First-principles data

r²SCAN gives an O atom (neighbours Ga at 1.89 Å (which has 4 O), Ga at 1.96 Å (4 O), Ga at 2.01 Å (4 O); 1.77 Å from the defect) at an O vacancy (charge +2; the missing O was bonded to 2 Ga and 1 Zn; nearest metals Ga at 1.8 Å, Ga at 2.0 Å, Zn at 2.3 Å, Zn at 3.0 Å and Zn at 3.7 Å) in low-density amorphous InGaZnO4 (5.24 g/cm³) (remark: such values missed their lab check; a learned potential made the glass; includes a lasting rearrangement of the glass) a quadrupole coupling C_Q of ¹⁷O of 6.41 MHz and a field-gradient asymmetry η of 0.67.